CdZnPBr (Cm) was studied in DFT-LDA, where its density of states within about 0.4 eV of the Fermi level equals 0.087 states/eV per atom.
MnIr3 (Cmcm) (-2% (001) biaxial strain) was studied in DFT (PBEsol), where its density of states within about 0.4 eV of the Fermi level equals 0.961 states/eV per atom, its largest spin moment on one atom equals 1.849 μB, its energy relative to the unstrained cell equals 24.42 meV/atom and its mean in-plane stress, positive in tension equals -15.01 GPa.
Re2MoO9 (P4/mmm) (+2.4% (001) biaxial strain) was studied in r2SCAN meta-GGA, where its density of states within about 0.4 eV of the Fermi level equals 0.180 states/eV per atom.
Within PBE+D3(BJ), Nb4SSe7 (P3m1) (-2% biaxial strain in the (0001) plane) (remark: doubtful) is found to have a density of states within about 0.4 eV of the Fermi level of 0.680 states/eV per atom.
Within r2SCAN meta-GGA, cementite-type Pd3P ([010] axis strained uniaxially by -1.6%) is found to have a density of states within about 0.4 eV of the Fermi level of 0.358 states/eV per atom, an energy relative to the unstrained cell of 1.640 meV/atom and a uniaxial stress, positive in tension of -1.969 GPa.
Within DFT-LDA, MnCoPd2 (Pmmm) (on the lattice of MnCoNi2) is found to have a density of states within about 0.4 eV of the Fermi level of 1.241 states/eV per atom and a largest spin moment on one atom of 2.111 μB.
Within DFT-LDA, CaMg (Pm-3m) is found to have a density of states within about 0.4 eV of the Fermi level of 0.778 states/eV per atom.
Within rev-vdW-DF2, NbWMo2S8 (Pmm2) (+1.5% [100]/[001] shear strain) is found to have a density of states within about 0.4 eV of the Fermi level of 0.301 states/eV per atom, an energy relative to the unstrained cell of 0.989 meV/atom and a shear stress of 1.182 GPa.
Within r2SCAN+rVV10, TiMo3S4Se4 (Pmm2) (+2% biaxial strain in the (010) plane) (remark: doubtful: the average over energy may be far from the value at the Fermi level itself, and can even change the other way) is found to have a density of states within about 0.4 eV of the Fermi level of 0.294 states/eV per atom.
Sr3Nb2S7 (C2/m) (at 1.5 GPa) was studied in r2SCAN meta-GGA, where its density of states within about 0.4 eV of the Fermi level equals 0.261 states/eV per atom.
NbVW2 (P2/m) (P2/m order with 50% unlike pairs) was studied in DFT (PBE), where its density of states within about 0.4 eV of the Fermi level equals 0.786 states/eV per atom.
Within PBE+D2, Ga2YB3As6 (P3m1) is found to have a density of states within about 0.4 eV of the Fermi level of 0.505 states/eV per atom.
Ta2NbAl9 (C2/m) was studied in SCAN, where its density of states within about 0.4 eV of the Fermi level equals 0.141 states/eV per atom.
V4AlC3 MAX phase (P63/mmc) was studied in rev-vdW-DF2, where its density of states within about 0.4 eV of the Fermi level equals 0.419 states/eV per atom.
TaNb5C6 (R32) (at 3 GPa) was studied in DFT-LDA, where its density of states within about 0.4 eV of the Fermi level equals 0.754 states/eV per atom.
Ni4GeSi3 (P2_1) was studied in DFT (PBE), where its density of states within about 0.4 eV of the Fermi level equals 0.413 states/eV per atom.
Within r2SCAN meta-GGA, HfNbTi2O8 (Pmmm) ((001) biaxial strain, ε∥ = +2%, ε⊥ = 0) is found to have a density of states within about 0.4 eV of the Fermi level of 0.433 states/eV per atom, an energy relative to the unstrained cell of 16.19 meV/atom and a mean in-plane stress, positive in tension of 11.36 GPa.
Within DFT-LDA, Mn4Ni3Pd (Im-3m) (+3% biaxial strain in the (111) plane, other dimensions held) is found to have a density of states within about 0.4 eV of the Fermi level of 0.859 states/eV per atom, a largest spin moment on one atom of 3.227 μB and a mean in-plane stress, positive in tension of 11.48 GPa.
Within DFT (PBEsol), La2MnAl8 (P4/mmm) is found to have a density of states within about 0.4 eV of the Fermi level of 0.552 states/eV per atom, a spin polarisation near the Fermi level of -31.95 % and a largest spin moment on one atom of 1.712 μB.
Within r2SCAN meta-GGA, Pd4Ni3 (R-3m) (NM calculation) (remark: doubtful) is found to have a density of states within about 0.4 eV of the Fermi level of 1.760 states/eV per atom.
cubic SrVO3 (Pm-3m) (alternating spin-up and spin-down (111) planes) was studied in DFT (PBEsol), where its density of states within about 0.4 eV of the Fermi level equals 0.330 states/eV per atom and its energy relative to the ferromagnetic start equals -3.30 meV per V atom.
Within r2SCAN meta-GGA, tantalum diboride (TaB2) (P6_3/mmc) is found to have a density of states within about 0.4 eV of the Fermi level of 0.088 states/eV per atom.
WNbO4 (P2_1/c) was studied in DFT (PBEsol), where its density of states within about 0.4 eV of the Fermi level equals 0.434 states/eV per atom.
Fe2IrPd (P4/mmm) was studied in r2SCAN meta-GGA (remark: doubtful: the average over energy may be far from the value at the Fermi level itself, and can even change the other way), where its density of states within about 0.4 eV of the Fermi level equals 0.550 states/eV per atom.